Simulation summary

Compound; Symmetry; Theory; Remark; Highest optical phonon frequency at Γ [cm⁻¹]
Sn2CuPd; Fm-3m; vdW-DF2; without LO-TO splitting; 78